With r2SCAN+rVV10, we obtain for GaMe3 adsorbed on hydroxylated tetragonal SrTiO3(001), SrO-ended, with 3.3 OH that bridge two Sr and 3.3 lattice OH per nm² (0.83 intact molecules per nm²) (remark: the real surface's reconstruction is left out; the surface is metastable, as it has a lower form; a bond of the surface opens) a deformation energy of the surface of 0.39 eV, a deformation energy of the adsorbate of 0.63 eV, an interaction energy of the deformed adsorbate and surface of -2.90 eV and a nonlocal dispersion term of the adsorption energy of -0.49 eV.

With r2SCAN+rVV10, we obtain for atomic N adsorbed on bare zinc-blende ZnS(110) (0.82 adsorbates per nm²) (remark: a bond of the surface opens) a deformation energy of the surface of 2.22 eV, an interaction energy of the deformed adsorbate and surface of -4.37 eV, a nonlocal dispersion term of the adsorption energy of -0.08 eV, a zero-point energy change on adsorption of 0.09 eV and a highest harmonic wavenumber of the adsorbate of 883 cm-1.

Calculations on AlEt3 adsorbed on hydroxylated monoclinic HfO2(001), with 7.6 bridging OH per nm² (coverage 0.95 per nm², intact) with r2SCAN+rVV10 yield a deformation energy of the surface of 0.41 eV, a deformation energy of the adsorbate of 0.67 eV, an interaction energy of the deformed adsorbate and surface of -3.05 eV and a nonlocal dispersion term of the adsorption energy of -0.67 eV.

Calculations on BCl3/hydroxylated m-ZrO2(001), bridging OH density 7.5 nm⁻² (0.93 intact molecules per nm²) with r2SCAN+rVV10 yield a deformation energy of the surface of 1.29 eV, a deformation energy of the adsorbate of 2.27 eV, an interaction energy of the deformed adsorbate and surface of -5.55 eV, a nonlocal dispersion term of the adsorption energy of -0.41 eV, a zero-point energy change on adsorption of 0.03 eV and a highest harmonic wavenumber of the adsorbate of 1055 cm-1.

Calculations on dicobalt hexacarbonyl tert-butylacetylene adsorbed on GaN(0001), with OH on three in four of the top Ga atoms and H2O on the rest (0.95 intact molecules per nm²) with r2SCAN+rVV10 (remark: the slab has an unscreened polarization field; the surface is metastable, as it has a lower form) yield a deformation energy of the surface of 0.05 eV, a deformation energy of the adsorbate of 0.02 eV, an interaction energy of the deformed adsorbate and surface of -0.98 eV and a nonlocal dispersion term of the adsorption energy of -0.69 eV.

With r2SCAN+rVV10, we obtain for WCl5 on the siloxane-terminated α-quartz SiO2(0001) surface (0.70 intact molecules per nm²) a deformation energy of the surface of 0.00 eV, a deformation energy of the adsorbate of 0.01 eV, an interaction energy of the deformed adsorbate and surface of -0.43 eV, a nonlocal dispersion term of the adsorption energy of -0.32 eV, a zero-point energy change on adsorption of 0.01 eV and a highest harmonic wavenumber of the adsorbate of 419 cm-1.

With r2SCAN+rVV10, we obtain for MeOH adsorbed on AlN(10-10), with one NH2 on each top Al and one H on each top N (1.08 intact molecules per nm²) a deformation energy of the surface of 0.25 eV, a deformation energy of the adsorbate of 0.08 eV, an interaction energy of the deformed adsorbate and surface of -0.93 eV, a nonlocal dispersion term of the adsorption energy of -0.17 eV, a zero-point energy change on adsorption of 0.03 eV and a highest harmonic wavenumber of the adsorbate of 3070 cm-1.

Calculations on CF2 adsorbed on fluorinated α-Al2O3(0001), with 5.1 terminal F and 5.1 bridging F per nm² (coverage 0.73 per nm², intact) with r2SCAN+rVV10 yield a deformation energy of the surface of 0.57 eV, a deformation energy of the adsorbate of 0.09 eV, an interaction energy of the deformed adsorbate and surface of -1.77 eV, a nonlocal dispersion term of the adsorption energy of -0.18 eV, a zero-point energy change on adsorption of 0.09 eV and a highest harmonic wavenumber of the adsorbate of 1354 cm-1.

With r2SCAN+rVV10, we obtain for dicobalt hexacarbonyl tert-butylacetylene adsorbed on bare rutile TiO2(110) (0.65 intact molecules per nm²) a deformation energy of the surface of 0.12 eV, a deformation energy of the adsorbate of 0.06 eV, an interaction energy of the deformed adsorbate and surface of -1.47 eV and a nonlocal dispersion term of the adsorption energy of -0.67 eV.

Calculations on atomic N adsorbed on fluorinated MgO(111), with 13.1 bridging F per nm² (1.09 adsorbates per nm²) with r2SCAN+rVV10 yield a deformation energy of the surface of 0.00 eV, an interaction energy of the deformed adsorbate and surface of -0.07 eV, a nonlocal dispersion term of the adsorption energy of -0.05 eV and a zero-point energy change on adsorption of 0.01 eV.

With r2SCAN+rVV10, we obtain for HfCp(NMe2)3 adsorbed on bare hexagonal La2O3(0001) (coverage 0.83 per nm², intact) a deformation energy of the surface of 0.62 eV, a deformation energy of the adsorbate of 1.85 eV, an interaction energy of the deformed adsorbate and surface of -4.66 eV and a nonlocal dispersion term of the adsorption energy of -1.07 eV.

With r2SCAN+rVV10, we obtain for propan-2-ol on the clean nickel (111) surface (1.20 intact molecules per nm²) a deformation energy of the surface of 0.07 eV, a deformation energy of the adsorbate of 0.04 eV, an interaction energy of the deformed adsorbate and surface of -1.01 eV and a nonlocal dispersion term of the adsorption energy of -0.35 eV.

Calculations on dicobalt hexacarbonyl tert-butylacetylene adsorbed on fluorinated bixbyite Y2O3(111), with 3.1 bridging F per nm² (0.52 intact molecules per nm²) with r2SCAN+rVV10 (remark: a bond of the surface opens) yield a deformation energy of the surface of 5.53 eV, a deformation energy of the adsorbate of 2.79 eV, an interaction energy of the deformed adsorbate and surface of -9.95 eV and a nonlocal dispersion term of the adsorption energy of -0.75 eV.

Calculations on Hf(NMe2)4 adsorbed on GaAs(110), with one OH on each top Ga and one H on each top As (0.74 intact molecules per nm²) with r2SCAN+rVV10 (remark: the surface is metastable, as it has a lower form; at best metastable, as a reacted form is lower in r2SCAN+rVV10; a bond of the surface opens) yield a deformation energy of the surface of 1.80 eV, a deformation energy of the adsorbate of 1.46 eV, an interaction energy of the deformed adsorbate and surface of -5.13 eV and a nonlocal dispersion term of the adsorption energy of -0.68 eV.

With r2SCAN+rVV10, we obtain for MeOH adsorbed on bare β-Si3N4(10-10) (0.76 intact molecules per nm²) a deformation energy of the surface of 0.36 eV, a deformation energy of the adsorbate of 0.11 eV, an interaction energy of the deformed adsorbate and surface of -2.38 eV, a nonlocal dispersion term of the adsorption energy of -0.17 eV, a zero-point energy change on adsorption of 0.09 eV and a highest harmonic wavenumber of the adsorbate of 3728 cm-1.

With r2SCAN+rVV10, we obtain for N2H4 on wurtzite ZnO(0001) hydroxylated with 5.6 bridging OH per square nanometre (0.92 intact molecules per nm²) (remark: the slab has an unscreened polarization field; a bond of the surface opens) a deformation energy of the surface of 1.06 eV, a deformation energy of the adsorbate of 0.26 eV, an interaction energy of the deformed adsorbate and surface of -3.00 eV, a nonlocal dispersion term of the adsorption energy of -0.22 eV, a zero-point energy change on adsorption of 0.10 eV and a highest harmonic wavenumber of the adsorbate of 3460 cm-1.